DFT results

NiCl2 (10-14) surface, reaction NiI* + Cl* + HI(g) → NiI2* + HCl(g) at a top Ni atom (originally bonded to 5 Cl), lateral cell area of 1.44 nm² by RPBE//r2SCAN+rVV10 (remark: not checked against measurements) → reaction energy of the ligand's uptake -0.06 eV
amorphous-state HfF4, reaction Hf(acac)* + F* + Hacac(g) → Hf(acac)2* + HF(g) at a top Hf atom (originally bonded to 6 F), lateral cell area of 1.39 nm² by ωB97M-V//r2SCAN+rVV10 (remark: not checked against measurements; a state may be metastable; one site of one small amorphous model) → reaction energy of the ligand's uptake -0.50 eV
amorphous HfO2 surface with an F coverage of 6.7 nm⁻², reaction Hf(Me2amd)* + F* + H(Me2amd)(g) → Hf(Me2amd)2* + HF(g) (Me2amd = N,N'-dimethylacetamidinate) at a top Hf atom (originally bonded to 5 F and 1 O), lateral cell area of 1.19 nm² by RPBE//r2SCAN+rVV10 (remark: not checked against measurements; a state may be metastable; crowded by its periodic images; one patch of a glass that a learned potential made; the surface is metastable, as it has a lower form) → reaction energy of the ligand's uptake 1.15 eV
β-ZrF4(100), reaction Zr* + F* + NH3(g) → Zr(NH2)* + HF(g) at a top Zr atom (originally bonded to 6 F), 1.54 nm² cell by HSE06-D3(BJ)//r2SCAN+rVV10 (remark: not checked against measurements) → reaction energy of the ligand's uptake 0.78 eV
clean (0001) facet of α-Al2O3, reaction Al(CF3COO)* + CF3COOH(g) → Al(CF3COO)2* + H* (on O) at a top Al atom (originally bonded to 3 O), lateral cell area of 1.37 nm² by ωB97M-V//r2SCAN+rVV10 (remark: not checked against measurements; a state may be metastable) → reaction energy of the ligand's uptake -3.15 eV
Co(0001) with an adatom, reaction Co* + Hacac(g) → Co(acac)* + 0.5 H2(g) at the added Co atom (originally bonded to 3 Co), 1.31 nm² cell by r2SCAN+rVV10 (remark: not checked against measurements; a state may be metastable) → reaction energy of the ligand's uptake -1.94 eV
α-AlF3(11-20) surface, reaction Al(CH3)2* + F* + CH4(g) → Al(CH3)3* + HF(g) at a top Al atom (originally bonded to 5 F), lateral cell area of 1.39 nm² by rev-vdW-DF2//r2SCAN+rVV10 (remark: not checked against measurements; a state may be metastable; includes a rearrangement of the surface) → reaction energy of the ligand's uptake 2.54 eV
bare wurtzite ZnO(10-10), reaction Zn* + CF3COOH(g) → Zn(CF3COO)* + H* (on O) at a top Zn atom (originally bonded to 3 O), 1.34 nm² cell by r2SCAN+rVV10 (remark: not checked against measurements) → reaction energy of the ligand's uptake -2.52 eV
HfF4 (100) surface, reaction Hf(acac)2* + F* + Sn(acac)2(g) → Hf(acac)3* + SnF(acac)(g) at a top Hf atom (originally bonded to 6 F), lateral cell area of 1.52 nm² by rev-vdW-DF2//r2SCAN+rVV10 (remark: not checked against measurements; a state may be metastable) → reaction energy of the ligand's uptake 0.45 eV
(100) ScF3 at the fivefold site, reaction ScI2* + F* + HI(g) → ScI3* + HF(g) at a top Sc atom (originally bonded to 5 F), lateral cell area of 1.62 nm² by r2SCAN+rVV10 (remark: not checked against measurements; a state may be metastable) → reaction energy of the ligand's uptake 1.31 eV
fluorine-passivated β-Ga2O3(010) with 11.6 fluorine atoms per nm², reaction Ga* + NH3(g) → Ga(NH3)* at a top Ga atom (originally bonded to 3 F and 2 O), lateral cell area of 1.37 nm² by ωB97M-V//r2SCAN+rVV10 (remark: not checked against measurements; the surface is metastable, as it has a lower form) → reaction energy of the ligand's uptake -2.12 eV
GaF3 (01-12) facet at its site of sixfold coordination, reaction Ga(CH3)* + F* + CH4(g) → Ga(CH3)2* + HF(g) at a top Ga atom (originally bonded to 6 F), lateral cell area of 2.01 nm² by r2SCAN+rVV10 (remark: not checked against measurements; a state may be metastable) → reaction energy of the ligand's uptake 1.91 eV